First-principles data

formula; symmetry; case; functional; remark; result; expt.
AgBiO3; #12; -; r2SCAN+D4; -; enthalpy of formation -0.7 eV/atom; -
Cd4SeS3; #38; -; MACE-MPA-0 (machine-learned potential); -; average volume per atom 29 Å^3/atom; -
TiRh4; I4/mmm; on the lattice of CrRh4; r2SCAN; without LO-TO splitting; maximum zone-center phonon frequency (no LO-TO splitting) 265 1/cm; -
Pd2CdZn6; #189; -; MACE-MPA-0 (machine-learned potential); -; enthalpy of formation -0.2 eV/atom; -
FeTaF6; #225; -1% uniaxial strain parallel to [001]; PBEsol; -; average volume per atom 16 Å^3/atom; -
zinc-blende BeSe; F-43m; +1.12% shear strain between [001] and [110]; DSH; -; theoretical bandgap 3.9 eV; unstrained BeSe (adamantine, F-43m): band gap 4.3 eV (300 K)
Ta; #229; +2% uniaxial strain parallel to [001]; PBEsol; -; electron-phonon resistivity at 300 K 13 μΩ-cm; unstrained Ta (bcc, Im-3m): resistivity 13.1 μΩ cm (300 K)
CoAg3C6N6; #162; -; DD-RSH-CAM; -; theoretical minimum direct band gap 7.049 eV; -